{"compound": "monoclinic Al2 Mg3 N4", "space_group": "C2/c", "method": "GGA-PBE", "lattice constant a [Å]": 9.996, "lattice constant b [Å]": 7.261, "lattice constant c [Å]": 5.482, "β of the conventional cell [°]": 90.32}
{"compound": "trigonal Cd1 S2 Zn1", "space_group": "P3m1", "method": "r²SCAN", "lattice constant a [Å]": 3.969, "lattice constant c [Å]": 6.583}